Calculated properties

tetragonal Ni$_{2}$MgSi$_{2}$ (I4/mmm), Zn substitutional on Si, site fraction 1/10; PBEsol; density of states within about 0.4 eV of the Fermi level 0.471 states/eV per atom
tetragonal Ta$_{2}$ZrSi$_{2}$ (P4/mbm); SCAN+rVV10; density of states within about 0.4 eV of the Fermi level 0.299 states/eV per atom
WSi3C4 (Fmm2); GAM (remark: doubtful: the cells may be in different spin or electronic states, so their differences needn't come from the stated change); density of states within about 0.4 eV of the Fermi level 0.514 states/eV per atom
Ag6GaAl (P4/mmm); r²SCAN; density of states within about 0.4 eV of the Fermi level 0.280 states/eV per atom
rhombohedral In$_{3}$Te (R$\bar{3}$m); BEEF-vdW; density of states within about 0.4 eV of the Fermi level 0.423 states/eV per atom
tetragonal TiSc$_{2}$N$_{3}$ (I4/mmm), P substitutional on N (next to 5 Sc and 1 Ti), site fraction 1/15; r²SCAN; density of states within about 0.4 eV of the Fermi level 0.238 states/eV per atom
tetragonal Ni$_{2}$YGeP (I4mm), neutral antisite Y on the Ni sublattice, 25-atom supercell; v2-sregTM; density of states within about 0.4 eV of the Fermi level 0.399 states/eV per atom
tetragonal In$_{2}$Ti$_{5}$Sb (I4/mmm), neutral antisite Sb on the In sublattice, 32-atom supercell; PBEsol; density of states within about 0.4 eV of the Fermi level 0.845 states/eV per atom